Calculated properties

diffusion of the interstitial B along the (114)[1-10] symmetric tilt grain boundary in C11b MoSi2 | PBEsol (remark: not checked against measurements) | migration barrier (along [22-1]) 1.90 eV
NbSi2 (space group P6222), Al migration by the interstitial mechanism | r2SCAN (remark: not checked against measurements) | migration barrier (in all three dimensions) 0.78 eV | solution energy at the highest saddle (against bulk Al) 4.09 eV
TiSi₂ (space group #63), vacancy-assisted Co migration, Ti-site substitution plus Ti vacancy, a < c < b cell convention | PBEsol on r2SCAN geometries (remark: not checked against measurements; an upper bound; a lower path may be missing; activation energies built on it missed their lab check) | migration barrier (along [100]) 4.12 eV | upper bound on the migration barrier (within the (010) plane) 4.29 eV | upper bound on the migration barrier (in all three dimensions) 6.02 eV | top of the highest hop in which the guest moves (above the lowest guest-vacancy pair) 2.44 eV
diffusion of the pair of substitutional Pt and a vacancy on Ni sites along the Σ5 (310)[001] symmetric tilt grain boundary in CsCl-type NiAl | PBEsol (remark: not checked against measurements; a lower path may exist) | migration barrier (along [001]) 1.71 eV
TaN (space group #189), interstitial Re (Reᵢ) diffusion | r2SCAN (remark: not checked against measurements) | migration barrier (along [001]) 2.48 eV | migration barrier (in all three dimensions) 3.11 eV
diffusion of the interstitial C along the Σ5 (310)[001] symmetric tilt grain boundary in θ-CuAl2 | r2SCAN (remark: not checked against measurements; some host atoms leave their sites in the lowest form) | migration barrier (along [001]) 0.62 eV | migration barrier (along [1-30]) 2.04 eV | migration barrier in the easiest direction minus the bulk's -0.23 eV | migration barrier in the easiest direction minus the bulk's, plus the segregation energy -0.52 eV